crystalline Nb3Be on amorphous HfO2; DFT-r2SCAN (remark: a learned potential made the glass); separated-electrode WF 4.064 eV; work of adhesion Wad for rigid separation 3.345 J/m^2